Calculated properties

## CrPtPd₆ (space group P4/mmm)
r2SCAN+rVV10 results
density of electronic states g(E) within roughly 0.4 eV on either side of the Fermi level: 1.241 states/eV per atom
spin polarisation in the vicinity of the Fermi level: 40.21 %
maximum spin magnetic moment on a single atom: 3.425 μ_B

## SrScPt₂In (space group I4̄m2), In-site Cd (Cd_{In}), on 1 of 5 sublattice sites
hybrid DFT (HSE06) results
density of electronic states g(E) within roughly 0.4 eV on either side of the Fermi level: 0.484 states/eV per atom

## Y₈Si₃PTe₄ (space group R3̄m), neutral Si self-interstitial (Siᵢ), supercell size: 32 atoms
DFT-LDA results
density of electronic states g(E) within roughly 0.4 eV on either side of the Fermi level: 0.305 states/eV per atom

## Rh3InGaS2 (space group R-3m)
MS2 results
density of electronic states g(E) within roughly 0.4 eV on either side of the Fermi level: 0.378 states/eV per atom

## VSb₂Se₄ (space group P1̄), vanadium-site Ti (Ti_{V}) (site 1 of 2), on 1 of 4 sublattice sites
vdW-DF-C09 results
density of electronic states g(E) within roughly 0.4 eV on either side of the Fermi level: 0.565 states/eV per atom
spin polarisation in the vicinity of the Fermi level: 63.96 %
total spin moment ms of the cell: 10.78 μ_B
maximum spin magnetic moment on a single atom: 2.603 μ_B

## Nb₁₁Mo (space group C2/m)
DFT (PBEsol) results
density of electronic states g(E) within roughly 0.4 eV on either side of the Fermi level: 1.306 states/eV per atom

## TaNb₃Se₃S₃ (space group Pm)
hybrid DFT (HSE06) results
density of electronic states g(E) within roughly 0.4 eV on either side of the Fermi level: 0.307 states/eV per atom
energy relative to the composition-weighted average of Nb₄Se₃S₃ and Ta₄Se₃S₃ in their Pm forms: -7.210 meV atom⁻¹

## Bi2Pd (space group Pa-3), Sn substituting for Bi, 1 in 16
MS-PBEl results
density of electronic states g(E) within roughly 0.4 eV on either side of the Fermi level: 0.479 states/eV per atom

## Ta₃Nb₂Ge (space group Cmmm)
OFR2 results
density of electronic states g(E) within roughly 0.4 eV on either side of the Fermi level: 0.765 states/eV per atom

## TaNbN (space group Cm)
MS2 results
density of electronic states g(E) within roughly 0.4 eV on either side of the Fermi level: 0.388 states/eV per atom

## Nb₃Au₂ (space group I4/mmm), Nb-site Si (Si_{Nb}) (next to 5 Au and 9 Nb), 16.7% Si doping
hybrid DFT (HSE06) results
density of electronic states g(E) within roughly 0.4 eV on either side of the Fermi level: 0.545 states/eV per atom

## MgZnGaAl₂ (space group I4mm), Mg-site Li (Li_{Mg}), on 1 of 5 sublattice sites
DFT (r2SCAN) results
density of electronic states g(E) within roughly 0.4 eV on either side of the Fermi level: 0.206 states/eV per atom

## Nb2Mn3Pt (space group P63/mmc), Ni substituting for Pt, 1 in 6
DFT (PBEsol) results
density of electronic states g(E) within roughly 0.4 eV on either side of the Fermi level: 1.015 states/eV per atom

## BaCaNi₂Si₂ (space group P4mm)
SG4 results
density of electronic states g(E) within roughly 0.4 eV on either side of the Fermi level: 0.723 states/eV per atom

## NbO-type WN
DFT (PBEsol) results
density of electronic states g(E) within roughly 0.4 eV on either side of the Fermi level: 0.295 states/eV per atom

## Y₆RhIn₂ (space group P6̄2m), neutral In self-interstitial (Inᵢ), supercell size: 27 atoms
v2-sregTM results
density of electronic states g(E) within roughly 0.4 eV on either side of the Fermi level: 1.106 states/eV per atom